First-principles data

When YAgNi in Imma is calculated with hybrid DFT (HSE06) (remark: doubtful: it relaxed to a cell whose proportions differ from the given one's by over 8%), the formation energy is -0.17 eV atom⁻¹.